Task: estimate the r2SCAN result for the (10-2) surface of Zr9C4O2 (C2/m).
Answer: surface energy σ 1.90 J/m²

Q: What does r2SCAN give for the (0001) face of LiCu₆Au₁₂ (R3̄)?
A: The surface energy σ is 1.01 J/m².

Task: estimate the r2SCAN result for the (150) face of CeSiO (Cmcm).
Answer: surface energy σ 0.91 J/m²

Q: What does r2SCAN give for the (114) face of Pd₁₂InBi₃ (P4/mmm)?
A: The surface energy σ is 0.99 J/m².

Task: estimate the r2SCAN result for the (023̄) face of Tc₃Fe₉Co (P1).
Answer: surface energy σ 2.63 J/m²

Task: estimate the r2SCAN result for the (010) face of Y₂Zn₃ (Immm).
Answer: surface energy σ 1.18 J/m²

Q: What does r2SCAN give for the (111̄) face of ScB₃O₆ (C2)?
A: The surface energy σ is 0.75 J/m².

Q: What does r2SCAN give for the (110) face of BaWTeO₅F₂ (P2₁/c) (remark: perhaps lowered by a distortion)?
A: The surface energy σ is 0.43 J/m².

Task: estimate the r2SCAN result for the (101̄2) face of 6H-BaFeO₃.
Answer: surface energy σ 1.07 J/m²

Task: estimate the r²SCAN+rVV10 result for the (112̄) face of Sr₂NbMoO₆ (C2/m).
Answer: surface energy σ 1.68 J/m²

Task: estimate the r²SCAN+rVV10 result for the (152) surface of InAl4Sb5 (Imm2).
Answer: surface energy σ 0.71 J/m²

Q: What does r2SCAN give for the (321) face of Ta₃In (Pm3̄n)?
A: The surface energy σ is 2.21 J/m².

Task: estimate the r2SCAN result for the (10-14) surface of Hf4NbN5 (R-3m).
Answer: surface energy σ 1.95 J/m²

Task: estimate the r2SCAN result for the (103) face of YScMn₃FeGe₄ (Pmm2).
Answer: surface energy σ 1.04 J/m²

Task: estimate the r²SCAN+rVV10 result for the (011̄2) face of MoSe₇F₄₈ (R3̄).
Answer: surface energy σ 0.11 J/m²

Task: estimate the r2SCAN result for the (010) surface of Lu3Pd (Pnma).
Answer: surface energy σ 1.24 J/m²

Task: estimate the r2SCAN result for the (111) face of keatite (silica) (P4₃2₁2) (remark: may be polar).
Answer: surface energy σ 2.05 J/m²
Experimentally, SiO2 (phase not stated) has a mean surface energy of 0.307 J/m² (silica).

Task: estimate the r2SCAN result for the (101̄1) face of ordered Hf₀.₂₅Zr₀.₇₅N (P3̄m1).
Answer: surface energy σ 2.21 J/m²

Task: estimate the r2SCAN result for the (10-11) surface of Sc2BiSe (P63/mmc).
Answer: surface energy σ 0.79 J/m²

Task: estimate the r2SCAN result for the (0001) face of Au₅In (R32).
Answer: surface energy σ 0.74 J/m²

Task: estimate the r2SCAN result for the (100) face of Na₃Ge₃Mo₂O₁₂ (Ia3̄d).
Answer: surface energy σ 0.97 J/m²

Q: What does r2SCAN give for the (101) face of WBe₁₂ (I4/mmm)?
A: The surface energy σ is 2.36 J/m².

Q: What does r2SCAN give for the (012) face of Rb₂AgNbS₄ (Fddd)?
A: The surface energy σ is 0.18 J/m².

Task: estimate the r²SCAN+rVV10 result for the (110) face of Ni₂C₆P₂O₉ (P4̄3m) (non-spin-polarized).
Answer: surface energy σ 0.08 J/m²

Task: estimate the r2SCAN result for the (001) face of stannite-type Cu₂CdSiTe₄ (remark: may be polar).
Answer: surface energy σ 0.84 J/m²

Q: What does r2SCAN give for the (211) face of NbRu (P4/mmm)?
A: The surface energy σ is 2.26 J/m².

Q: What does r2SCAN give for the (100) face of CsCl-type TiZn?
A: The surface energy σ is 2.20 J/m².

Q: What does r2SCAN give for the (001) face of zirconium digermanide (Cmcm)?
A: The surface energy σ is 1.21 J/m².

Q: What does r2SCAN give for the (211) surface of B2 HfRu (Pm-3m)?
A: The surface energy σ is 2.72 J/m².

Q: What does r2SCAN give for the (103) face of ordered Cd₀.₅Zn₀.₅GeAs₂ (I4̄)?
A: The surface energy σ is 0.69 J/m².

Task: estimate the r²SCAN+rVV10 result for the (100) face of calcium dodecaboride (Fm3̄m).
Answer: surface energy σ 2.63 J/m²

Q: What does r2SCAN give for the (111) face of η-carbide W₄Co₂C?
A: The surface energy σ is 2.86 J/m².